DFT results

r2SCAN + spin-orbit coupling gives CoRuRh2 in Pmmm a magnetic anisotropy constant K of 0.34 MJ/m³ and a magnetocrystalline energy of 0.11 meV per magnetic atom. r2SCAN + spin-orbit coupling gives Co3GaGe2 in P6/mmm a magnetic anisotropy constant K of 0.79 MJ/m³ and a magnetocrystalline energy of 0.14 meV per magnetic atom.